r²SCAN run on (101̄0) YMgTl surface [No. 189], top layer Mg, then Tl finished: work function = 3.95 eV
r²SCAN run on (100) ZrW₄O₁₂ surface [No. 139], top layer 2 O, then W₄O₄ finished: work function = 3.61 eV
r²SCAN run on (001) Ca₃LaIr surface [No. 12], top layer Ca, then La finished: work function = 2.73 eV
r²SCAN run on Y3Ga5 [Pnma], (010) surface, ending in Ga over Y finished: work function = 3.86 eV
r²SCAN run on (110) Sc₅Rh₂In₄ surface [No. 55], top layer Rh, then Sc finished: work function = 3.75 eV
r²SCAN run on NdRh3Si2 [Imma], (101) surface, ending in Rh over 2 Si finished: work function = 4.40 eV
r²SCAN run on (101̄1) SmAu₃Al₇ surface [No. 167], top layer Al, then Al, AuAl and Al finished: work function = 4.38 eV
r²SCAN run on Zr3Ta3N [Fd-3m], (110) surface, ending in Ta over Zr2Ta3N finished: work function = 3.60 eV
r²SCAN run on (001) Ta₄CoP surface [No. 124], top layer a half layer of CoP, then 4 Ta finished: work function = 4.25 eV
r²SCAN run on (101̄1) Ti₈C₅ surface [No. 166], top layer a half layer of C, then 4 Ti finished: work function = 4.89 eV
r2SCAN+rVV10 run on Sr10Bi4O3 [I4/mmm], (101) surface, ending in Sr over Bi finished: work function = 2.48 eV
r²SCAN run on (100) ZrCuSi surface [No. 62], top layer a half layer of Zr, then a half layer of Zr and Cu finished: work function = 3.79 eV
r²SCAN run on (011̄2) Ba₄TiRu₃O₁₂ surface [No. 166], top layer BaO, then BaO finished: work function = 2.14 eV
r²SCAN run on (001) Ni₄Au₂Si₇ surface [No. 12], top layer Au, then Ni finished: work function = 4.96 eV
r²SCAN run on (101) MnRuO₄ surface [No. 109], top layer O, then RuO₂ finished: work function = 5.68 eV
r²SCAN run on (110) La₈Ir₅Pd surface [No. 82], top layer Pd, then Ir finished: work function = 3.31 eV